Computed values

At the r2SCAN+rVV10 level, ZnMe2 adsorbed on bare NiSi(010), in the setting Pnma, whose b is the shortest axis (associative (non-dissociative) adsorption at 0.89 nm⁻²) (remark: the thin slab distorts; the surface is metastable, as it has a lower form; at best metastable, as a reacted form is lower in r2SCAN+rVV10) shows a shortest Zn-Si bond length between adsorbate and surface of 2.44 Å, a shortest Zn-Ni bond length between adsorbate and surface of 2.51 Å, a shortest C-Ni bond length between adsorbate and surface of 2.23 Å and a largest adsorption-induced change in Zn-C bond length of 0.163 Å.